Calculated properties

SnGe3 [P3m1], P substituting for Sn (next to 1 Ge and 3 Sn), 11.1% P; r2SCAN; lattice constant a: 4.151 Å; lattice constant c: 20.50 Å; mean distance from the doped site to its 4 nearest neighbours: 2.520 Å; change in volume per atom: -1.363 %
InGaS₃ [R32], Ge_Ga, 25% Ge; PBEsol; lattice constant a: 6.391 Å; lattice constant c: 17.15 Å; mean distance from the doped site to its 6 nearest neighbours: 2.527 Å; change in volume per atom: 1.241 %
1T-TaSe₂, P_Se, under -3% of biaxial strain in the (0001) plane, 12.5% P; PBE+D3(BJ); lattice constant a: 3.337 Å; lattice constant c: 6.126 Å; mean distance from the doped site to its 3 nearest neighbours: 2.458 Å; change in volume per atom: -1.972 %
TiSi [Cmmm], Ge_Si, 25% Ge; PBEsol; lattice constant a: 3.618 Å; lattice constant b: 4.229 Å; lattice constant c: 3.787 Å; mean distance from the doped site to its 12 nearest neighbours: 2.747 Å; change in volume per atom: 2.555 %
IrCo₃GeSi₃ [R3], Cu_Ir, 1 in 4; PBEsol; lattice constant a: 6.363 Å; lattice constant c: 7.909 Å; mean distance from the doped site to its 13 nearest neighbours: 2.572 Å; change in volume per atom: -0.558 %
Rh₃IrO₈ [C2/m], In_Rh (site 1 of 2), 1 in 6; PBE; lattice constant a: 9.162 Å; lattice constant b: 6.329 Å; lattice constant c: 4.581 Å; mean distance from the doped site to its 6 nearest neighbours: 2.121 Å; change in volume per atom: 3.207 %
MgCdZnO₃ [P3m1], Cu_Zn (site 1 of 2), 25% Cu; PBEsol; lattice constant a: 3.333 Å; lattice constant c: 16.44 Å; mean distance from the doped site to its 4 nearest neighbours: 1.979 Å; change in volume per atom: -0.465 %
BiBr3 [P-31m]; PBE+D3(BJ); lattice constant a: 7.132 Å; lattice constant c: 6.413 Å
Mo₄Ge₅Si₃ [Pm], As_Ge (site 1 of 5), 20% As; PBEsol; lattice constant a: 6.288 Å; lattice constant b: 3.371 Å; lattice constant c: 8.487 Å; mean distance from the doped site to its 10 nearest neighbours: 2.771 Å; change in volume per atom: 0.386 %
TaMoGeSi₃ [P4mm]; LDA; lattice constant a: 3.237 Å; lattice constant c: 8.046 Å
RhIr₃O₈ [Cmmm]; PBEsol; lattice constant a: 6.328 Å; lattice constant b: 6.351 Å; lattice constant c: 6.286 Å
BaAg₂S₂ [C2/m], under -3% of biaxial strain in the (10-10) plane; PBEsol; lattice constant a: 7.662 Å; lattice constant b: 4.185 Å; lattice constant c: 6.933 Å
HgZnC₂O₆ [R-3], Ag_Hg, 1 in 4; PBE; lattice constant a: 4.893 Å; lattice constant c: 16.21 Å; mean distance from the doped site to its 6 nearest neighbours: 2.397 Å; change in volume per atom: -0.605 %
KYF₂I₂ [R3m], Se_I (6-fold site), 1 in 8; PBE+D3(BJ); lattice constant a: 4.108 Å; lattice constant c: 33.12 Å; mean distance from the doped site to its 6 nearest neighbours: 2.991 Å; change in volume per atom: -1.018 %
SnSi₃Ge₄ [P-43m], Al_Sn, 1 in 4; r2SCAN; lattice constant a: 5.663 Å; mean distance from the doped site to its 4 nearest neighbours: 2.440 Å; change in volume per atom: -1.229 %
SnCuO₂ [P4mm]; rVV10; lattice constant a: 3.883 Å; density: 5.609 g/cm³; mean distance to the nearest neighbour: 2.051 Å